In2TeSe [P1, triclinic], S replacing Se (S_Se) (site 3 of 4), 1 in 8 / PBE+D3(BJ) / cell length a: 4.287 Å / cell length b: 6.416 Å / c: 17.48 Å / average nearest-neighbor distance at the 3-coordinate dopant site: 2.636 Å / change in average atomic volume: -0.597 %
W2S3Se [Cm, monoclinic], As replacing S (As_S) (site 3 of 3), 1 in 18 / r2SCAN+D3(BJ) / cell length a: 12.57 Å / cell length b: 3.217 Å / c: 5.568 Å / average nearest-neighbor distance at the 3-coordinate dopant site: 2.528 Å / change in average atomic volume: -0.234 %